DD-RSH-CAM with spin-orbit coupling gives tin(II) bromide iodide (Imma) a theoretical minimum direct energy gap less the fundamental gap with the dielectric-dependent range-separated hybrid DD-RSH-CAM of 0.00 eV. r²SCAN+rVV10 gives NaB2F7 (Cmcm) a theoretical smallest direct gap of 9.08 eV.